{"compound": "tetragonal HfPt2Au", "space_group": "I4/mmm", "system": "+0.5% biaxial strain in the (001) plane", "method": "HSE06", "N(E) within ~0.2 eV of EF [states/eV per atom]": 0.233, "avg. Fermi velocity vF [10⁵ m/s]": 8.343, "strain energy per atom [meV atom⁻¹]": 0.771, "average of the two in-plane principal stresses (tension taken as positive) [GPa]": 1.457}
{"compound": "tetragonal HfZr2Ru3", "space_group": "P4/mmm", "method": "OFR2", "N(E) within ~0.2 eV of EF [states/eV per atom]": 0.266}
{"compound": "Sc3Ru2Al", "space_group": "P4/mmm", "method": "LDA", "N(E) within ~0.2 eV of EF [states/eV per atom]": 0.517}
{"compound": "tetragonal Mg5InGa", "space_group": "P4/mmm", "method": "LDA", "remark": "doubtful: the k-mesh, or the interpolation on it, may be too coarse", "N(E) within ~0.2 eV of EF [states/eV per atom]": 0.338}
{"compound": "MnIrCoPb", "space_group": "F-43m", "system": "at 12 GPa", "method": "LAK", "N(E) within ~0.2 eV of EF [states/eV per atom]": 0.328, "avg. Fermi velocity vF [10⁵ m/s]": 6.431, "near-EF spin polarization [%]": 24.09, "highest spin magnetic moment among all atomic sites [μB]": 3.785}
{"compound": "tetragonal LiBaTlSb2", "space_group": "I-4m2", "method": "LDA", "N(E) within ~0.2 eV of EF [states/eV per atom]": 0.212}
{"compound": "tetragonal CdSiAs2 (cadmium silicon arsenide)", "space_group": "P-4m2", "method": "LDA", "N(E) within ~0.2 eV of EF [states/eV per atom]": 0.142}
{"compound": "orthorhombic Zn4SSe2Te", "space_group": "Cmmm", "method": "PBEsol", "N(E) within ~0.2 eV of EF [states/eV per atom]": 0.263, "G_Hill [GPa]": 33.00, "Hill-averaged Young's modulus [GPa]": 87.04, "VRH Poisson's ratio": 0.319, "aggregate compressional wave velocity VP [km/s]": 4.396, "polycrystalline transverse sound velocity [km/s]": 2.267}